Computed values

HSE06 + transition-state theory with a kT/h prefactor gives a Si dangling bond (backed by two C and one N) near the interface of nitrided SiO2 on 4H-SiC(11-20) (0.6 Å into the 4H-SiC from interface 2, total charge 0, reaction: Si-H + H2O → Si-OH + H2) (remark: one path at one site in one model; an end point may not be fully relaxed; not checked against measurements) a log10 of the zero-point-corrected forward rate per second (at 125 °C) of 7.7, a log10 of the zero-point-corrected forward rate per second (at 400 °C) of 10.0, a log10 of the zero-point-corrected reverse rate per second (at 125 °C) of -19.2 and a log10 of the zero-point-corrected reverse rate per second (at 400 °C) of -5.8. HISS + transition-state theory with a kT/h prefactor predicts that regular O atom near the a-HfO₂/a-InGaZn₄O₇ interface (2.9 Å into the amorphous InGaZn4O7 from interface 2, total charge +1, reaction: O-H → H on another O, sought towards the channel's middle) (remark: one path at one site in one model; the reactants have a lower arrangement; not checked against measurements) has a log10 of the zero-point-corrected forward rate per second (at 125 °C) of 9.1 and a log10 of the zero-point-corrected forward rate per second (at 400 °C) of 10.9. HISS + transition-state theory with a kT/h prefactor gives an O vacancy near the interface of amorphous Al2O3 on amorphous InGaZnO4 (5.1 Å into the amorphous Al2O3 from interface 2, total charge +2, reaction: H in the O vacancy + H on a nearby anion → the vacancy + H2) (remark: one path at one site in one model; not checked against measurements) a log10 of the zero-point-corrected forward rate per second (at 125 °C) of 0.0 and a log10 of the zero-point-corrected forward rate per second (at 400 °C) of 5.5. HISS + transition-state theory with a kT/h prefactor predicts that a Ge dangling bond backed by two Ge atoms and one Si atom near the interface of SiO₂ on Si₀.₂₅Ge₀.₇₅(001) at its own lattice constant (0.5 Å into the Si0.25Ge0.75 from interface 2, total charge +1, reaction: Ge-H + H in a bond of the channel → bare Ge + H2) (remark: one path at one site in one model; the same calculation in HSE06 missed its lab check) has a log10 of the zero-point-corrected forward rate per second (at 125 °C) of -7.0, a log10 of the zero-point-corrected forward rate per second (at 400 °C) of 1.4, a log10 of the zero-point-corrected reverse rate per second (at 125 °C) of 3.0 and a log10 of the zero-point-corrected reverse rate per second (at 400 °C) of 7.3. r2SCAN + transition-state theory with a kT/h prefactor gives missing O atom near the interface of a SiO₂ film on Si(001) (1.3 Å into the amorphous SiO2 from interface 1, total charge +1, reaction: Si-H-Si → Si-Si + H on a nearby anion) (remark: one path at one site in one model; not checked against measurements) a log10 of the zero-point-corrected forward rate per second (at 125 °C) of -14.9 and a log10 of the zero-point-corrected forward rate per second (at 400 °C) of -3.3. r2SCAN + transition-state theory with a kT/h prefactor gives an N vacancy near the interface of Si3N4 on the polar faces of Al0.25Ga0.75N (1.5 Å into the amorphous Si3N4 from interface 1, the metal face, (0001), of Al0.25Ga0.75N against Si3N4, total charge +2, reaction: H in the N vacancy → the vacancy + H on a nearby anion) (remark: one path at one site in one model; not checked against measurements) a log10 of the zero-point-corrected forward rate per second (at 125 °C) of -3.5, a log10 of the zero-point-corrected forward rate per second (at 400 °C) of 3.4, a log10 of the zero-point-corrected reverse rate per second (at 125 °C) of -13.0 and a log10 of the zero-point-corrected reverse rate per second (at 400 °C) of -2.2. HISS + transition-state theory with a kT/h prefactor predicts that an N vacancy near the interface of amorphous Al2O3 on amorphous Si3N4 (0.3 Å into the amorphous Si3N4 from interface 1, total charge +2, reaction: H in the N vacancy → the vacancy + H on a nearby anion) (remark: one path at one site in one model; not checked against measurements) has a log10 of the zero-point-corrected forward rate per second (at 125 °C) of -3.7, a log10 of the zero-point-corrected forward rate per second (at 400 °C) of 3.3, a log10 of the zero-point-corrected reverse rate per second (at 125 °C) of -23.6 and a log10 of the zero-point-corrected reverse rate per second (at 400 °C) of -8.4. HISS + transition-state theory with a kT/h prefactor predicts that vacant O site near the boundary between non-crystalline HfO₂ and non-crystalline InGa₃Zn₂O₈ (6.3 Å into the amorphous InGa3Zn2O8 from interface 1, total charge +2, reaction: H in the O vacancy + H on a nearby anion → the vacancy + H2) (remark: one path at one site in one model; the H2 is bound to the site; a doubtful saddle; an unconfirmed saddle; not checked against measurements) has a log10 of the zero-point-corrected forward rate per second (at 125 °C) of -2.5 and a log10 of the zero-point-corrected forward rate per second (at 400 °C) of 4.1. r2SCAN + transition-state theory with a kT/h prefactor gives an O vacancy near the interface of amorphous Al2O3 on amorphous InGa3Zn2O8 (2.3 Å into the amorphous InGa3Zn2O8 from interface 2, total charge +2, reaction: H in the O vacancy + H on a nearby anion → the vacancy + H2) (remark: one path at one site in one model; the H2 is bound to the site; more than one step, with one saddle converged; the reactants have a lower arrangement; not checked against measurements) a log10 of the zero-point-corrected forward rate per second (at 125 °C) of -4.5 and a log10 of the zero-point-corrected forward rate per second (at 400 °C) of 2.9. HISS + transition-state theory with a kT/h prefactor predicts that an O vacancy near the interface of amorphous Al2O3 on β-Ga2O3(-201) (1.1 Å into the amorphous Al2O3 from interface 1, total charge +2, reaction: H in the O vacancy + H on a nearby anion → the vacancy + H2) (remark: one path at one site in one model; the reactants have a lower arrangement; not checked against measurements) has a log10 of the zero-point-corrected forward rate per second (at 125 °C) of 7.9 and a log10 of the zero-point-corrected forward rate per second (at 400 °C) of 10.2. RPBE + transition-state theory with a kT/h prefactor predicts that unsaturated Si bond on an Si atom bonded to one Ge, one O and one Si near the interface of HfO₂/SiO₂ on Si₀.₇₅Ge₀.₂₅(001) with the in-plane lattice constant of Si (0.6 Å into the Si0.75Ge0.25 from interface 1, the upper (001) face of Si0.75Ge0.25 against SiO2, total charge 0, reaction: Si-H + H′2 → Si-H′ + HH′) (remark: one path at one site in one model; more than one step, with one saddle converged; the same calculation in HSE06 missed its lab check) has a log10 of the zero-point-corrected forward rate per second (at 125 °C) of -8.4, a log10 of the zero-point-corrected forward rate per second (at 400 °C) of 0.5, a log10 of the zero-point-corrected reverse rate per second (at 125 °C) of -12.5 and a log10 of the zero-point-corrected reverse rate per second (at 400 °C) of -1.9. r2SCAN + transition-state theory with a kT/h prefactor gives vacant O site near the boundary between non-crystalline SiO₂ and non-crystalline InGaZnO₄ (2.2 Å into the amorphous InGaZnO4 from interface 1, total charge +2, reaction: H in the O vacancy + H on a nearby anion → the vacancy + H2) (remark: one path at one site in one model; not checked against measurements) a log10 of the zero-point-corrected forward rate per second (at 125 °C) of -0.1, a log10 of the zero-point-corrected forward rate per second (at 400 °C) of 5.5, a log10 of the zero-point-corrected reverse rate per second (at 125 °C) of 7.8 and a log10 of the zero-point-corrected reverse rate per second (at 400 °C) of 10.1.